formula  system  theory  remark  shortest bond length Mo-Mo [Å]  longest bond length Mo-Mo [Å]  bond length Mo-Cl (to the adsorbate) [Å]
pristine molybdenum (110) substrate  surface Mo atom (bonded to 10 Mo, and to Cl of the adsorbate; level with the adsorbate-free surface's top heavy atom; one of 7 alike) beside the adsorbed product of the step TiCl3* → TiCl2* + Cl* (earlier: TiCl4 dissociates at its bond to Cl), θ = 0.89 nm⁻²  r2SCAN+rVV10  the product may have lower forms  2.59  3.18  2.57